First-principles data

wurtzite GaN with 16.7% Y on the cation sublattice, (0001) film at 0% biaxial strain, one quasi-random Ga40Y8N48 cell
functional: r²SCAN+rVV10
effective coordination number of gallium: 4.0
average length of bonds to Ga: 1.959 Å
effective coordination number of yttrium: 4.0
average length of bonds to Y: 2.214 Å
effective coordination number of nitrogen: 3.8
average length of bonds to N: 1.978 Å

uncharged aqueous species [Si(C2H4NO2)(OH)3], trigonal bipyramidal, singlet, ligand bound by 1 O on N and 1 carbonyl O, protonated at amide N; ligand, in any protonation state: acetohydroxamate
functional: ωB97M-V/SMD//B3LYP-D4 with no outer waters
Si IAO atomic charge: 1.88 e
intrinsic atomic orbital charge on the acetohydroxamate ligand: -0.32 e
mean IAO partial charge on the OH ligands: -0.52 e
q_IAO(most positive H): 0.412 e

free-standing (111) slab of monoclinic (P21/c) Hf0.5Zr0.5O2 with 5 cation layers, Hf and Zr in alternate planes, with 1 × (O added as a peroxide) on each face per 49 Å² cell
functional: r²SCAN+rVV10
remark: not checked against measurements
average bond length of 2-fold coordinated O at the surface with the higher vacuum level: 1.99 Å
mean Bader charge qB of oxygen with 2 cation neighbours at the face where the vacuum level is higher: -1.23 e
average bond length of 3-fold coordinated O at the surface with the higher vacuum level: 2.13 Å
mean Bader charge qB of oxygen with 3 cation neighbours at the face where the vacuum level is higher: -1.32 e
average bond length of 4-fold coordinated O at the surface with the higher vacuum level: 2.20 Å
mean Bader charge qB of oxygen with 4 cation neighbours at the face where the vacuum level is higher: -1.35 e

surface reaction cyclo[C(CH2CH3)CH2CH2CHCHCH](ads) → cyclo[C(CH2CH3)CH2CHCHCHCH](ads) + H(ads) on Mo(110)
functional: rev-vdW-DF2
remark: this method missed its lab check
activation energy (Ea) relative to the adsorbed reactant state: 0.18 eV
saddle-point energy with respect to the gaseous reactant: -2.51 eV

As-site-doped GaAs (F-43m) with 6.9×10²⁰ Se atoms per cm³ (3.12% of that sublattice), periodic array of neutral dopants, at the undoped r2SCAN lattice, no spin-orbit coupling
functional: r2SCAN meta-GGA
remark: not checked against measurements
Fermi-surface band velocity as a fraction of the undoped band's, corrected for folding by the dopant superlattice: 0.97
unfolded spectral weight at the Fermi level: 88 %
relative Se weight in the band's Fermi-surface states: 3.7 %
projected weight of the undoped band on the atom to be replaced, at the Fermi surface: 1.2 %

3C-silicon carbide, point defect Cl_C, charge +3, no free-carrier scattering, 1e20 defects/cm³
functional: r²SCAN + T-matrix and Boltzmann transport
remark: this method missed its lab check on dopants that give free carriers; the defect's scattering is probably a little low; may not be converged in the phonon mesh
relative reduction in κph (300 K): 48 %
additional thermal resistivity at 300 K: 1.9 m K/kW

reaction of SiH(CH3)3 with HI to form SiHI(CH3)2 and CH4 in the gas phase
functional: PBE0-D3(BJ)//ωB97X-D3(BJ)
remark: the same calculation in ωB97M-V missed its lab check on activation energies
Δ‡H at 298 K (singlet PES, referenced to separated reactants): 119.1 kJ/mol

5-layer stack of BN in Ab Bc Cb Bc Cb stacking, sites lettered from the bottom, anions in capitals
functional: r²SCAN+rVV10
separation of the closest atomic planes of layers 1 and 2 (numbered bottom to top): 3.278 Å
separation of the closest atomic planes of layers 2 and 3 (numbered bottom to top): 3.272 Å
separation of the closest atomic planes of layers 3 and 4 (numbered bottom to top): 3.269 Å
separation of the closest atomic planes of layers 4 and 5 (numbered bottom to top): 3.285 Å

Ge(001)-(2×1) with no spectator adsorbates around the reaction site, reaction H* + H* → H2(g) (recombinative desorption) at neighbouring atoms of two dimers in one row (Ge-H and Si-H), 2.56 nm² cell
functional: r²SCAN+rVV10
remark: not checked against measurements; includes a rearrangement after desorption
desorption energy E_des (gaseous product): -0.06 eV

w-Ga0.630Sc0.370N with a 180° domain wall on (21-30), an IDB* with a kink every 2½ cells, whose step moves those kinks, one random arrangement of 216 sites
functional: LDA on r²SCAN+rVV10 geometries
remark: not checked against measurements
domain wall energy density: 221 mJ/m²

reaction Rh(Me-amd)(CO)2* → Rh(Me-amd)(CO)* + CO* on Al/Rh-terminated RhAl(110), Me-amd: N,N'-dimethylacetamidinate
functional: harmonic transition-state theory on RPBE//rev-vdW-DF2
base-10 logarithm of the forward reaction rate constant in s⁻¹ at 200 °C: 11.3
base-10 logarithm of the forward reaction rate constant in s⁻¹ at 300 °C: 11.7
base-10 logarithm of the forward reaction rate constant in s⁻¹ at 400 °C: 12.0
log10 of the reverse rate coefficient in s⁻¹ per surface site at 300 °C, for unit coverages of the reacting species: 5.6
log10 of the probability of reaction per surface impingement from the gas at 300 °C: -0.3

a shorted capacitor of wurtzite AlN (0001) between Ti-ended TiB2(0001) electrodes, 8 cation planes thick, AlB2-type TiB2 strained to fit the film, abrupt single-domain model
functional: RPBE on r²SCAN+rVV10 geometries
remark: not checked against measurements
out-of-plane internal field E_int in the film (positive if parallel to the polarization): 10.7 MV/cm

CH2CHCHCCHCH(a) → CHCHCCHCH(a) + CH2(a) on the copper (111) surface
functional: harmonic transition-state theory on optB88-vdW//rev-vdW-DF2
remark: the same calculation in rev-vdW-DF2 missed its lab check on barriers; the saddle has no imaginary mode on a rigid slab
base-10 logarithm of the forward reaction rate constant in s⁻¹ at 200 °C: -3.0
base-10 logarithm of the forward reaction rate constant in s⁻¹ at 300 °C: -0.2
base-10 logarithm of the forward reaction rate constant in s⁻¹ at 400 °C: 1.8
log10 of the reverse rate coefficient in s⁻¹ per surface site at 300 °C, for unit coverages of the reacting species: 11.0

Σ11 (995)/(-3 -3 13)[1-10] asymmetric tilt grain boundary in diamond-cubic Si
functional: r2SCAN meta-GGA
remark: from thin grains and few k-points, so it can be tenths of an eV off
E_HOMO − E_VBM,bulk: -0.06 eV
lowest unoccupied level measured from the bulk CBM: 0.03 eV

bare monoclinic HfO2(-111), C atom (in C3H8N; bonded to 3 H and N) of the adsorbed product of the step Hf(NEtMe)4 → Hf(NEtMe)3* + NEtMe*, coverage 0.76 per nm²
functional: PBEsol ΔSCF on r²SCAN+rVV10 geometries
remark: not checked against measurements; the product may have lower forms
binding-energy offset of the C 1s photoemission line from that of C bonded to one N and 3 H in Hf(NMeEt)4 gas: -0.61 eV

monoclinic (P21/c) HfO2 with Y on 6.25% of the cation sites, compensating vacancies on 1.56% of the O sites and uncompensated vacancies on 3.12% of the O sites, stress-free, one quasi-random Hf30Y2O61 cell
functional: r2SCAN meta-GGA
remark: not checked against measurements; an electronic state is unsure
energy referenced to the polar Pca21 structure: -39.3 meV per formula unit